Calculated properties

Crystal & Space group & Case & Functional & Remark & HSE06 lattice thermal conductivity κ_lat at 300 K, averaged over x, y and z [W/(m K)] & Lattice thermal conductivity along the least conductive direction at 300 K (BTE, HSE06) [W/(m K)] & Ratio of maximum to minimum directional lattice thermal conductivity at 300 K from the Boltzmann transport equation with HSE06 \\
\hline
AlCrO₃ & R3̄, No. 148 & temperature: 300 & Boltzmann equation in the hybrid HSE06 & without scattering by spins & 33.01 & 32.46 & 1.05 \\
LaMoO₃ & Pnma, No. 62 & temperature: 300 & Boltzmann equation in the hybrid HSE06 & without scattering by spins & 5.16 & 4.72 & 1.17 \\